DFT results

According to r²SCAN+rVV10//rev-vdW-DF2, OH-covered Al/Co-terminated CoAl(110) (lateral cell area: 0.91 nm²) (remark: not checked against measurements; the surface itself rearranges; at best metastable in rev-vdW-DF2; the energy of spin polarization is rev-vdW-DF2's; the slab's lower magnetic state isn't used) has a mean formation energy per adsorbate (15.4 per nm², against H2O(g) and H2(g)) of -0.87 eV.